DFT results

formula	space group	case	method	ΔE vs. Immm order [meV/atom]
Ba2SrO3	C2/m	C2 order	PBEsol	-0.543